First-principles data

| Crystal | Space group | Case | Theory | Result |
|---|---|---|---|---|
| monoclinic Y5Ag2 | C2/c | (3 1 0) surface | DFT (r2SCAN) | E_surf 1.12 J/m² |
| CsTa14Si14N35 | P-3 | - | DFT (r2SCAN) | bulk modulus K 86 GPa |
| tetragonal CuTcO4 | I41/a | - | r2SCAN+U | modulus of elasticity in shear 17 GPa; Young's modulus 43 GPa |
| trigonal Na2Ta3N4 | P-3m1 | - | r2SCAN+rVV10 | D_calc 9.15 g cm⁻³; signed distance to the hull of all other phases (positive above) 226 meV atom⁻¹; atomization energy per atom 6.09 eV/atom; DOS(EF) 0.17 per eV per atom |
| cubic CsY3F10 | Fm-3m | - | G0W0@r2SCAN | one-shot GW band gap 11.40 eV |
| cubic Mo2Zn3Ge | P4132 | - | DFT (r2SCAN) | bulk modulus K 175 GPa |
| orthorhombic In2Al3As5 | Pmn21 | - | G0W0@r2SCAN (with r2SCAN's spin-orbit coupling added) | smallest direct bandgap in single-shot GW (G₀W₀) with spin–orbit effects 1.39 eV; theoretical energy difference between the lowest direct and fundamental quasiparticle gaps (G₀W₀ including spin–orbit coupling) 0.00 eV |
| monoclinic LiBa4Ta3N8 | P21/c | (1 0 -2) surface | DFT (r2SCAN) | E_surf 0.99 J/m² |
| monoclinic CaCo2O4 | P2/m | - | r2SCAN+rVV10 | D_calc 5.02 g cm⁻³; signed distance to the hull of all other phases (positive above) 73 meV atom⁻¹; atomization energy per atom 5.29 eV/atom |
| orthorhombic BiRhO3 | Cmcm | gap: HSE06, wavelength: 589, thickness: 500 | an independent-particle absorption spectrum (r2SCAN, shifted to HSE06's gap) | theoretical absorption onset relative to the band gap 0.32 eV; n(589 nm) 3.23; birefringence (λ = 589 nm) 0.304 |
| hexagonal InGaTeSe | P63mc | - | r2SCAN+rVV10 | D_calc 5.45 g cm⁻³; signed distance to the hull of all other phases (positive above) 29 meV atom⁻¹; atomization energy per atom 3.25 eV/atom |
| Ag4CrF7 | P21 | - | hybrid DFT (HSE06) | theoretical smallest direct gap 2.75 eV |